Computed values

HSE06@PBE run on InGa5Te5Se (Cm, #8) finished: calculated E_g = 1.00 eV
r²SCAN run on NaYS2 (R-3m, #166), neutral missing yttrium atom (VY), pure-element reservoirs, 28-atom supercell finished: formation enthalpy = 10.71 eV
DFT-LDA run on 3C-SiC (remark: doubtful: it includes the strain energy of another functional's geometry) finished: formation energy from the elements = -0.25 eV atom⁻¹ [observed: formation enthalpy = -65 kJ/mol (β, cubic, 298 K)]
r²SCAN run on Cu2GeSe3 (010) (Cc, #9), slab thickness = 17.9 Å finished: EA = 4.65 eV
GW (G0W0@PBE) run on K3TaO8 (I-42m, #121) finished: calculated E_g = 6.26 eV
r2SCAN+D3(BJ)-ATM run on CuAgIn2S4 (P-4m2, #115), neutral missing silver atom (VAg), pure-element reservoirs, 32-atom supercell finished: formation enthalpy = 0.68 eV
GGA-PBE run on Ti2NbVSi8 (C222, #21) finished: average DOS within approximately ±0.4 eV of the Fermi level = 0.327 states/eV per atom, energy relative to the composition-weighted average of TiVSi4 and TiNbSi4 in their F222 forms = 1.988 meV/atom
DFT-LDA run on SrRu2As2 (100) (I4/mmm, #139), slab thickness = 4.2 Å finished: average DOS within approximately ±0.2 eV of the Fermi level = 0.850 states/eV per atom
r²SCAN run on ordered Sr0.5Ca0.5TiO3 (100) (I-42m, #121), slab thickness = 8.1 Å finished: ionization potential (IP) = 6.39 eV
GGA-PBEsol run on Ru2Co3Si5 (P4/mmm, #123), nickel at the cobalt position (NiCo) (14-fold site), on 1 of 12 sublattice sites finished: average DOS within approximately ±0.4 eV of the Fermi level = 0.513 states/eV per atom
GGA-PBEsol run on MgCd2Se2S (P21) finished: formation energy from the elements = -0.81 eV atom⁻¹
HSE run on BiSbSeTe2 (R3m) (remark: doubtful: the step to a band edge, which was taken from another method's bands, may not hold here) finished: calculated direct band gap = 0.200 eV
PET-OMat-S (machine-learned potential) run on TiVSi4 (110) (F222, #22), slab thickness = 8.1 Å finished: surface energy per unit area = 2.33 J m⁻²
SCAN run on ordered Sn0.2Si0.8C (P3m1, #156), neutral carbon self-interstitial (C_i), calculated in a cell of 30 atoms finished: cell spin magnetic moment = 2 μB, maximum local spin moment = 0.388 μB
HSE03 run on NaO3Br (P2_13, #198) finished: calculated E_g = 5.84 eV [observed: optical gap = 4.85 eV (single crystal, fundamental absorption, indirect transitions, optical absorption)]
r²SCAN run on CdHgS2 (R3m), neutral Cd vacancy, 28-atom cell (remark: doubtful: the moment doesn't fit the electron count, so bands are partly filled on this k-mesh) finished: cell spin magnetic moment = 0.777 μB, maximum local spin moment = 0.099 μB
GGA-PBEsol run on CsPbI2Br (P4/mmm, #123) finished: lattice parameter along the a axis = 6.258 angstrom, length of lattice vector c = 5.847 angstrom, density = 4.886 g cm⁻³, mean nearest-neighbor separation = 3.277 angstrom, I–neighbour distance averaged over the 2 closest atoms = 3.129 angstrom
GGA-PBEsol run on BaMgGe (P4/nmm), (100) surface, 9.3 Å film finished: surface energy per unit area = 0.80 J m⁻²
GGA-PBE run on Ta3SnS6 (P6_3/mcm, #193) finished: average DOS within approximately ±0.4 eV of the Fermi level = 0.256 states/eV per atom
GGA-PBEsol run on MoSi2-type FeAl2 (110), slab thickness = 8.4 Å (remark: doubtful) finished: mean nearest-neighbor separation = 2.444 angstrom, vertical distance between the film's topmost and bottommost nuclei = 6.410 angstrom, shortest interatomic contact = 2.413 angstrom
r²SCAN run on Li2ZnGe (110) (F-43m, #216), slab thickness = 10.8 Å (remark: doubtful: it includes the strain energy of another functional's geometry) finished: surface energy per unit area = 0.73 J m⁻²
DFT-LDA run on Si4GeC3 (P-43m, #215) finished: atomic volume = 12.3 Å^3/atom
PET-MAD-S 1.6 (machine-learned potential) run on TeSe (P2, #3), neutral missing selenium atom (VSe) (next to 1 Se and 1 Te), in the selenium-rich limit, using a cell of 24 atoms (remark: doubtful: it includes the strain energy of another functional's geometry) finished: formation enthalpy = 0.59 eV
GGA-PBE run on ordered LaAl0.5Ga0.5O3 (R-3, #148) finished: calculated E_g = 4.38 eV